Calculated properties

We ran r²SCAN shifted to the HSE06 gap with spin–orbit coupling on FrICl6 (R-3m, no. 166) and found that its refractive index at 589 nm (E ⊥ c) is 2.49 and its refractive index along the c axis at 589 nm is 2.56.

When Tl2CS3 (C2/c) is calculated with r²SCAN+rVV10 shifted to the HSE06 gap, the n(589 nm) at 24° from the a axis is 2.71, the RI at 589 nm (53° from the c axis) is 3.28 and the index of refraction for b-polarized light (589 nm) is 3.29.

We ran r²SCAN+rVV10 shifted to the HSE06 gap on C16H16 (P-4n2, no. 118) and found that its refractive index at 589 nm (E ⊥ c) is 1.79 and its refractive index along the c axis at 589 nm is 2.04.

We ran r²SCAN+rVV10 shifted to the HSE06 gap on Rb2Mg3SiAs4 (C222, no. 21) and found that its real part of the refractive index for E ∥ a at 589 nm is 3.11, its index of refraction for b-polarized light (589 nm) is 3.00 and its refractive index along the c axis at 589 nm is 3.13.

We ran r²SCAN shifted to the HSE06 gap on NaCr5Se8 (C2/m) and found that its RI at 589 nm (19° from the c axis) is 2.68, its index of refraction for b-polarized light (589 nm) is 3.24 and its n(589 nm) at 36° from the a axis is 3.62.

When Sr2RhRuO8 (P1) is calculated with r²SCAN shifted to the HSE06 gap, the n(589 nm) at 38° from the a axis is 2.22, the n(589 nm) at 22° from the b axis is 3.37 and the RI at 589 nm (34° from the c axis) is 3.43.

We ran r²SCAN shifted to the HSE06 gap on RbHgAlF6 (P312, no. 149) and found that its refractive index at 589 nm (E ⊥ c) is 1.46 and its refractive index along the c axis at 589 nm is 1.42.

When MnGa2Cl4 (Pbam) is calculated with r²SCAN+U+rVV10 shifted to the HSE06 gap, the real part of the refractive index for E ∥ a at 589 nm is 2.16, the index of refraction for b-polarized light (589 nm) is 2.12 and the refractive index along the c axis at 589 nm is 2.16.

We ran r²SCAN shifted to the HSE06 gap on Ba2Zr7O16 (R-3, no. 148) and found that its refractive index at 589 nm (E ⊥ c) is 2.08 and its refractive index along the c axis at 589 nm is 2.14.

We ran r²SCAN+U+rVV10 shifted to the HSE06 gap on InTiSnCl6 (C2, no. 5) and found that its index of refraction for b-polarized light (589 nm) is 2.09, its RI at 589 nm (23° from the c axis) is 2.09 and its n(589 nm) at 20° from the a axis is 2.30.

We ran r²SCAN shifted to the HSE06 gap on NaLiB2N2H10 (P-1, no. 2) and found that its RI at 589 nm (42° from the c axis) is 1.55, its n(589 nm) at 36° from the b axis is 1.55 and its n(589 nm) at 27° from the a axis is 1.56.

When Tl2BaFe3F12 (C2/m, no. 12) is calculated with r²SCAN+U shifted to the HSE06 gap, the n(589 nm) at 50° from the b axis is 1.62, the n(589 nm) at 40° from the b axis is 1.69 and the n(589 nm) at 19° from the a axis is 1.73.

When SrCaCuO2Cl2 (I4mm, no. 107) is calculated with r²SCAN shifted to the HSE06 gap, the refractive index at 589 nm (E ⊥ c) is 2.14 and the refractive index along the c axis at 589 nm is 1.81.

When α-copper pyroarsenate is calculated with r²SCAN shifted to the HSE06 gap, the n(589 nm) at 28° from the a axis is 1.74, the RI at 589 nm (50° from the c axis) is 1.89 and the index of refraction for b-polarized light (589 nm) is 1.95.

We ran r²SCAN shifted to the HSE06 gap on CuMgF5 (Immm, no. 71) and found that its real part of the refractive index for E ∥ a at 589 nm is 1.87, its index of refraction for b-polarized light (589 nm) is 1.75 and its refractive index along the c axis at 589 nm is 1.58.

We ran r²SCAN shifted to the HSE06 gap on KCd2P3O10 (P21/m, no. 11) and found that its index of refraction for b-polarized light (589 nm) is 1.66, its n(589 nm) at 43° from the a axis is 1.66 and its RI at 589 nm (26° from the c axis) is 1.67.